Computed values

The reaction C-H* + RuO4 → C-(RuO4·H)* at a full inhibitor layer of butylphosphonic acid (bound by BuPO3H2 + OH* → PC4H10O3* + H2O; 0.7 per nm²) on methylated amorphous SiO2 (a model of SiOCH), with 2.8 Si-CH3 and 1.4 OH per nm² (1.45 nm² cell, gas at 10 Pa) was studied in transition-state theory on rev-vdW-DF2//r2SCAN+rVV10 (remark: not checked against measurements; one patch of a glass that a learned potential made; the slab may have a lower form; with estimated vibrations), where its log10 of net reaction events per site per second at 150 °C, disregarding competing reactions equals -9.4, its log10 of net reaction events per site per second at 250 °C, disregarding competing reactions equals -7.9 and its log10 of net reaction events per site per second at 350 °C, disregarding competing reactions equals -8.4.
Within transition-state theory on optB88-vdW//r2SCAN+rVV10, the reaction C4H7O* + H2 → butanal + H* at a full inhibitor layer of butanal (bound by butanal → C4H7O* + ½ H2; 4.0 per nm²) on bare tungsten(110) (10 Pa gas pressure, 1.48 nm² cell) (remark: r2SCAN+rVV10 missed its lab check on layers' densities and losses; a lower path may exist; the loss may only thin the layer; the saddle may be that of another motion) is found to have a log10 of net reaction events per site per second at 150 °C, disregarding competing reactions of -11.1, a log10 of net reaction events per site per second at 250 °C, disregarding competing reactions of -8.3, a log10 of net reaction events per site per second at 350 °C, disregarding competing reactions of -6.5 and a log10 of net reaction events per site per second at 450 °C, disregarding competing reactions of -5.1.
Within transition-state theory on optB88-vdW//r2SCAN+rVV10, the reaction O-H* + Ru(C6H6)(chd) → O-Ru(C6H6)(chd·H)* (Ru(C6H6)(chd) = (benzene)(1,3-cyclohexadiene)ruthenium) on a-Al2O3 with an OH site density of 7.2 sites/nm² (10 Pa gas pressure, 1.11 nm² cell) (remark: r2SCAN+rVV10 missed its lab check on sticking probabilities; a lower path may exist; includes a surface proton's move; one patch of a glass that a learned potential made; other bonds change too; the product can fall back, so it assumes a further step that takes 1 s; the slab has a lower form) is found to have a log10 of net reaction events per site per second at 150 °C, disregarding competing reactions of -4.4, a log10 of net reaction events per site per second at 250 °C, disregarding competing reactions of -6.5, a log10 of net reaction events per site per second at 350 °C, disregarding competing reactions of -7.9 and a log10 of net reaction events per site per second at 450 °C, disregarding competing reactions of -8.9.
The reaction O-H* + Hf(NEtMe)4 → O-Hf(NEtMe)3* + HNEtMe (Hf(NEtMe)4 = tetrakis(ethylmethylamido)hafnium) at a full inhibitor layer of (dimethylamino)trimethylsilane (bound by SiMe3(NMe2) + H* → SiC3H9* + C2H7N; 2.5 per nm²) on amorphous HfO2 with 6.7 OH per nm² (1.19 nm² cell, gas at 10 Pa) was studied in transition-state theory on optB88-vdW//r2SCAN+rVV10 (remark: not checked against measurements; a surface atom is drawn up, over an unknown barrier; from a constrained structure, not a true saddle; one patch of a glass that a learned potential made; other bonds change too; the top may be a constrained point on the way into the layer; with estimated vibrations), where its log10 of net reaction events per site per second at 150 °C, disregarding competing reactions equals -10.2, its log10 of net reaction events per site per second at 250 °C, disregarding competing reactions equals -9.7 and its log10 of net reaction events per site per second at 350 °C, disregarding competing reactions equals -9.3.
Within transition-state theory on r2SCAN+rVV10, the reaction WF6 → WF5* + F* on bare Ru(0001) (1.01 nm² cell, gas at 10 Pa) (remark: this method missed its lab check on sticking probabilities; a higher saddle may lie on the way; the product can fall back, so it assumes a further step that takes 1 s) is found to have a log10 of net reaction events per site per second at 150 °C, disregarding competing reactions of 4.0, a log10 of net reaction events per site per second at 250 °C, disregarding competing reactions of 2.5, a log10 of net reaction events per site per second at 350 °C, disregarding competing reactions of 0.1 and a log10 of net reaction events per site per second at 450 °C, disregarding competing reactions of -1.6.
The reaction Si-H* + aniline → Si-NHPh* + H2 on Si-H/NH-terminated β-Si3N4(0001) (6.0 and 6.0 nm⁻², respectively) (10 Pa gas pressure, 1.50 nm² cell) was studied in transition-state theory on ωB97M-V//r2SCAN+rVV10 (remark: r2SCAN+rVV10 missed its lab check on sticking probabilities), where its log10 of net reaction events per site per second at 150 °C, disregarding competing reactions equals -21.5, its log10 of net reaction events per site per second at 250 °C, disregarding competing reactions equals -17.6, its log10 of net reaction events per site per second at 350 °C, disregarding competing reactions equals -14.8 and its log10 of net reaction events per site per second at 450 °C, disregarding competing reactions equals -12.8.
Within transition-state theory on r2SCAN+rVV10, the reaction Hf(NMe2)4 → Hf(NMe2)3* + NMe2* (Hf(NMe2)4 = tetrakis(dimethylamido)hafnium) at a full inhibitor layer of bis(dimethylamino)dimethylsilane (bound by SiMe2(NMe2)2 → SiC6H17N2* + ½ H2; 2.0 per nm²) on bare molybdenum(110) (10 Pa gas pressure, 1.54 nm² cell) (remark: not checked against measurements; from a constrained structure, not a true saddle; the final products' energy is unknown; the inhibitors move aside, over an unknown barrier; with estimated vibrations) is found to have a log10 of net reaction events per site per second at 150 °C, disregarding competing reactions of -43.6, a log10 of net reaction events per site per second at 250 °C, disregarding competing reactions of -36.4 and a log10 of net reaction events per site per second at 350 °C, disregarding competing reactions of -31.6.